Task: estimate the r²SCAN+rVV10 result for monoclinic Zn₂V₂O₇(111) on rhombohedral LiNbO₃(11-20).
Answer: work of separation 1.59 J/m², shortest nearest-neighbour distance across the interface 1.91 Å and interface dipole 0.47 eV

Task: estimate the r²SCAN+rVV10 with HSE06 band edges result for the GeO₂(101) (rutile structure)/Ag(111) interface.
Answer: electron injection barrier 0.43 eV

Q: What does r2SCAN give for Si with an amorphous ZrₓTi₁₋ₓO₂ (x = 0.7) overlayer (remark: a learned potential made the glass; this method failed its lab check)?
A: The mass density of the insulator is 4.862 g cm⁻³ and the high-frequency dielectric constant of the insulator is 4.776.

Q: What does r²SCAN+rVV10 give for Fm-3m Cu(100) on Pnma YAlO3(100)?
A: The shortest nearest-neighbour distance across the interface is 2.03 Å and the interface dipole is 1.00 eV.

Task: estimate the r²SCAN with hybrid band edges result for GaN with an amorphous HfₓSi₁₋ₓO₂ (x = 0.8) overlayer (remark: a learned potential made the glass).
Answer: Ev(GaN) - Ev(Hf₀.₈Si₀.₂O₂) 1.189 eV

Q: What does r²SCAN+rVV10 give for hexagonal Be(0001) on chalcopyrite AgGaTe₂(110)?
A: The shortest nearest-neighbour distance across the interface is 2.35 Å and the interface dipole is 1.03 eV.

Task: estimate the r²SCAN+rVV10 with HSE06 band edges result for a hexagonal BN(0001)/rhombohedral CdCN₂(01-12) stack.
Answer: Ev(BN) - Ev(CdCN₂) -0.91 eV and Ec(BN) - Ec(CdCN₂) 1.01 eV

Q: What does r²SCAN+rVV10 give for hexagonal V₂AlC(10-10) on tetragonal GeO₂(100)?
A: The shortest nearest-neighbour distance across the interface is 1.76 Å and the interface dipole is -1.40 eV.

Q: What does r²SCAN+rVV10 give for Pb(111) on Al2O3(0001) (corundum structure)?
A: The interfacial spacing d is 2.53 Å.

Task: estimate the r2SCAN result for B_Si at the TiC(111)/4H-SiC(000-1) interface (impurity sheet density 3.05×10¹⁴ cm⁻²) (remark: a lone dopant may differ; an idealized interface; this method failed its lab check on Si and Ge).
Answer: E(X_Si, interior of 4H-SiC) − E(X, main interface site) 1.61 eV, E(X_Si, sixth atomic layer, 4H-SiC) − E(main interface site) 1.16 eV, substitutional site energy on the Si site in the fourth atomic layer of 4H-SiC, relative to the main interface site 0.60 eV and substitutional impurity energy on the Si site in the second atomic layer of 4H-SiC, relative to the main interface site 0.00 eV

Task: estimate the r²SCAN+rVV10 with HSE06 band edges result for a cubic MgS(100)/orthorhombic LaOS(110) stack.
Answer: Ev(MgS) - Ev(LaOS) -1.53 eV and Ec(MgS) - Ec(LaOS) -0.21 eV

Task: estimate the r2SCAN result for Ga in place of Ge or Si at the interface of Si0.75Ge0.25 on Si(001) (1.69×10¹⁴ per cm²) (remark: the alloy is an ordered stand-in).
Answer: dopant energy on the Ge lattice site in the second Si₀.₇₅Ge₀.₂₅ atomic layer from the interface, relative to the primary interface site 0.04 eV, dopant energy on the Si lattice site in the second Si₀.₇₅Ge₀.₂₅ atomic layer from the interface, relative to the primary interface site 0.00 eV and dopant energy on the Si sublattice deep inside Si₀.₇₅Ge₀.₂₅, relative to the primary interface site -0.04 eV

Q: What does r2SCAN give for a TiN/InGaP₂(110) Schottky contact?
A: The energy per unit interface area is 1.60 J/m².

Task: estimate the r²SCAN+rVV10 result for the Ta₂O₅(100) (B-type pentoxide structure)/Na(110) interface.
Answer: interfacial spacing d 1.45 Å

Task: estimate the r2SCAN result for a ZrZn₂/GaN(0001) Schottky contact.
Answer: energy per unit interface area -0.62 J/m²

Task: estimate the r²SCAN+rVV10 result for cubic ZrO₂(110) on ferroelectric orthorhombic HfO₂(110).
Answer: work of separation 3.92 J/m², shortest nearest-neighbour distance across the interface 2.11 Å and interface dipole -0.47 eV

Q: What does r²SCAN with hybrid band edges give for 4H-SiC with an amorphous Be₀.₉Ti₀.₁O₁.₁ overlayer (remark: a learned potential made the glass)?
A: The Ev(4H-SiC) - Ev(Be₀.₉Ti₀.₁O₁.₁) is 2.50 eV.

Q: What does a dielectric-dependent hybrid with spin–orbit coupling give for the interface of KTaₓNb₁₋ₓO₃ (x = 0.5) with KₓNa₁₋ₓNbO₃ (x = 0.5) grown on SrTiO₃(001) (remark: this method failed a lab check: barrier for electrons)?
A: The Ec(K₀.₅Na₀.₅NbO₃) - Ec(KTa₀.₅Nb₀.₅O₃) is -0.150 eV.

Task: estimate the r2SCAN result for HfAl3 on CdTe(001).
Answer: energy per unit interface area 0.80 J/m²

Task: estimate the dielectric-dependent PBE0 result for InAlAs₂ with an amorphous Al₀.₆Si₀.₄O₁.₇ overlayer (remark: a learned potential made the glass; this method failed its lab check).
Answer: calculated insulator band gap 8.139 eV

Q: What does r²SCAN+rVV10 give for a cubic CdSe(100)/chalcopyrite CuInTe₂(001) stack, fit 2 (remark: not checked against measurements)?
A: The Ev(CdSe) - Ev(CuInTe₂) is -1.30 eV and the Ec(CdSe) - Ec(CuInTe₂) is -0.67 eV.

Q: What does r²SCAN+rVV10 give for the single-layer α-In₂Se₃ (octahedral In down)/Cu(100) interface (remark: the sheet didn't stay whole)?
A: The unrelaxed W_sep is 1.623 J/m², the height of the monolayer above the substrate surface is 2.071 Å, the work function Φ of the contact is 4.658 eV and the ΔE_vac on adding the sheet is -0.719 eV.

Q: What does r²SCAN+rVV10 give for monoclinic CuAl(11-2) on tetragonal CdSnAs₂(110) (remark: this method failed a lab check: work of separation)?
A: The work of separation is 1.46 J/m².

Task: estimate the r²SCAN with HSE06 band edges result for a VSi₂/3C-SiC(001) Schottky contact (remark: this method failed its lab check).
Answer: electron injection barrier 0.22 eV and hole injection barrier 2.00 eV

Task: estimate the HSE06 with spin–orbit coupling result for the interface of InₓAl₁₋ₓP (x = 0.6875) with InP grown on InP(001).
Answer: Ec(InP) - Ec(In₀.₆₈₇₅Al₀.₃₁₂₅P) -0.417 eV, Ev(In₀.₆₈₇₅Al₀.₃₁₂₅P) - Ev(InP) -0.034 eV, calculated bandgap of In₀.₆₈₇₅Al₀.₃₁₂₅P 1.835 eV and calculated bandgap of InP 1.384 eV

Task: estimate the HSE06 with spin–orbit coupling result for the interface of ZnₓCd₁₋ₓSe (x = 0.875) with Hg₀.₀₆₂₅Mg₀.₉₃₇₅S₀.₈₁₂₅Se₀.₁₈₇₅ grown on GaAs(001).
Answer: Ec(Hg₀.₀₆₂₅Mg₀.₉₃₇₅S₀.₈₁₂₅Se₀.₁₈₇₅) - Ec(Zn₀.₈₇₅Cd₀.₁₂₅Se) 0.296 eV, Ev(Zn₀.₈₇₅Cd₀.₁₂₅Se) - Ev(Hg₀.₀₆₂₅Mg₀.₉₃₇₅S₀.₈₁₂₅Se₀.₁₈₇₅) 1.115 eV, calculated bandgap of Zn₀.₈₇₅Cd₀.₁₂₅Se 2.139 eV and calculated bandgap of Hg₀.₀₆₂₅Mg₀.₉₃₇₅S₀.₈₁₂₅Se₀.₁₈₇₅ 3.550 eV

Q: What does r²SCAN with HSE06 band edges give for RuB2 on Ga2AsSb(110) (remark: this method failed its lab check)?
A: The electron injection barrier is 0.08 eV and the hole injection barrier is 0.33 eV.

Task: estimate the r²SCAN+rVV10 result for hexagonal BN(0001) on hexagonal Co(0001) (remark: this method missed its lab check).
Answer: high-frequency relative permittivity ε∞ of the film normal to the interface 2.72

Q: What does HSE06 with spin–orbit coupling give for the interface of InAs with In₀.₅₆₂₅Al₀.₄₃₇₅P₀.₃₇₅Sb₀.₆₂₅ grown on GaSb(001)?
A: The Ec(In₀.₅₆₂₅Al₀.₄₃₇₅P₀.₃₇₅Sb₀.₆₂₅) - Ec(InAs) is 1.060 eV, the Ev(InAs) - Ev(In₀.₅₆₂₅Al₀.₄₃₇₅P₀.₃₇₅Sb₀.₆₂₅) is -0.188 eV, the calculated bandgap of InAs is 0.263 eV and the calculated bandgap of In₀.₅₆₂₅Al₀.₄₃₇₅P₀.₃₇₅Sb₀.₆₂₅ is 1.134 eV.

Task: estimate the r²SCAN+rVV10 result for the single-layer MoTe₂/Pt(111) interface.
Answer: unrelaxed W_sep 1.453 J/m², height of the monolayer above the substrate surface 2.502 Å, work function Φ of the contact 5.835 eV and ΔE_vac on adding the sheet -1.359 eV

Q: What does r²SCAN+rVV10 with HSE06 band edges give for an orthorhombic BaCl₂(001)/monoclinic Lu₂SiO₅(11-1) stack?
A: The Ev(BaCl₂) - Ev(Lu₂SiO₅) is -0.09 eV and the Ec(BaCl₂) - Ec(Lu₂SiO₅) is -0.36 eV.

Q: What does r²SCAN+rVV10 with HSE06 band edges give for P-3m1 Ta2C(01-11) on I4mm BaSrTi2O6(100) [perovskite (110)] (remark: this method failed a lab check: a barrier's change between two metals on one substrate)?
A: The electron injection barrier is 0.02 eV and the hole injection barrier is 3.29 eV.